Calculated properties

Formula	Case	Functional	Remark	Result
amorphous form of ZrF4	reaction Zr(CH3)* + F* + Al(CH3)3(g) → Zr(CH3)2* + AlF(CH3)2(g) at a top Zr atom (originally bonded to 6 F), 1.39 nm² cell	rev-vdW-DF2//r2SCAN+rVV10	not checked against measurements; one site of one small amorphous model	reaction energy of the ligand's uptake 0.26 eV
added indium atom in amorphous SiOₓ at x = 1.5	mean over cells' lowest sites	HSE06 on r2SCAN geometries	not checked against measurements; the glass is a bond-switching model; a charge between them is left out, as it didn't stay on the guest; inside a band	transition level above valence band (+3/+1) -0.36 eV